First-principles data

| Compound | Symmetry | System | Functional | Remark | Result |
|---|---|---|---|---|---|
| slab model of the tetragonal HfO$_2$ (110) surface (P42/nmc, free-standing, 8 cation layers) | - | 3.6 x 3.6 x 5.2 Å reference cell for hkl, uncovered surfaces | one-shot HSE06 on r²SCAN+rVV10 orbitals and geometries | not checked against measurements; it may have no barrier to the lower form; only metastable | surface energy (mean of both faces) 1.72 J/m²; energy relative to the bulk monoclinic (P21/c) phase 504.0 meV per cation |
| a free-standing (211) film of 3 cation layers cut from antipolar orthorhombic (Pbca) ZrO2 | - | indexed on a 10.1 × 5.3 × 5.1 Å cell, bare | LDA on r²SCAN+rVV10 geometries | not checked against measurements | surface energy (mean of both faces) 1.44 J/m²; energy relative to the bulk monoclinic (P21/c) phase 706.8 meV per cation; energy of the crystal that it was cut from relative to the bulk monoclinic (P21/c) phase 26.4 meV per cation; magnitude of the difference between its faces' vacuum levels 0.00 eV |
| vacuum-separated Hf$_{0.5}$Zr$_{0.5}$O$_2$ (111) slab containing 5 cation layers and constructed from the monoclinic structure (space group P21/c) | - | Hf/Zr alternating plane by plane, after adsorption of 1 NH$_3$ per side per 49 Å² cell | r²SCAN+rVV10 | not checked against measurements | surface energy (mean of both faces, relative to the crystal and free NH3 at 0 K) 1.12 J/m²; energy relative to the bulk monoclinic (P21/c) phase and free NH3 at 0 K 341.6 meV per cation; energy change from the bare film (per NH3 taken up, negative if favorable) -1.609 eV |
| unsupported ($\bar{2}$01) thin film of β-phase (C2/m) Ga$_2$O$_3$ with a thickness of 6 cation layers | - | indexed to lattice parameters 12.2, 3.0 and 5.8 Å, clean slab with relaxed in-plane lattice vectors, areas of the bulk-truncated slab | r²SCAN+rVV10 | not checked against measurements | surface energy (mean of both faces) 1.28 J/m²; energy relative to the bulk β (C2/m) phase 297.6 meV per cation; magnitude of the difference between its faces' vacuum levels 0.00 eV |
| hexagonal vanadium disilicide (VSi$_2$) | P6$_2$22, hexagonal | (11$\bar{2}$1)-oriented surface, outer planes as cut: VSi2/Si/VSi/VSi2 at depths of 0.0/0.3/0.4/1.8 Å | r²SCAN+rVV10//rev-vdW-DF2 | not checked against measurements | surface energy 2.92 J/m² |
| freestanding ZnO thin film with (0001) orientation and 2 cation layers derived from the wurtzite structure (P63mc) | - | OH⁻/H⁺ adsorbed on the positive/negative polar surface, 2 of each per 2×2 supercell of area 36 Å² | LDA on r²SCAN+rVV10 geometries | not checked against measurements | surface energy (mean of both faces, relative to the crystal and free H2O at 0 K) 0.46 J/m²; energy relative to the bulk wurtzite (P63mc) phase and free H2O at 0 K 257.7 meV per cation |
| NiSi2 | Fm-3m | (311) surface, outer planes as cut: Si/Ni/Si/Si at depths of 0.0/0.4/0.8/1.6 Å | RPBE//rev-vdW-DF2 | not checked against measurements | surface energy 1.07 J/m² |
| a free-standing (10-10) film of 6 cation layers cut from wurtzite (P63mc) AlN | - | in-plane lattice relaxed, with areas as cut, bare | PBEsol on r²SCAN+rVV10 geometries | not checked against measurements | surface energy (mean of both faces) 2.33 J/m²; energy relative to the bulk wurtzite (P63mc) phase 373.2 meV per cation; magnitude of the difference between its faces' vacuum levels 0.00 eV |